DFT results

## hexagonal Sc2SbTe (No. 194)
r²SCAN results
plasma energy in r2SCAN: 3.19 eV
resistivity at 300 K of a square wire 8 nm wide in r2SCAN: 41.7 μΩ cm
phonon-limited resistivity at 77 K by Ziman's formula: 4.88 μΩ cm
rise of the phonon-limited resistivity with temperature at 300 K in r2SCAN: 0.37 % per K
Drude lifetime of the electrons at 300 K in r2SCAN: 14.1 fs
ratio of the highest to the lowest resistivity by direction in r2SCAN: 2.65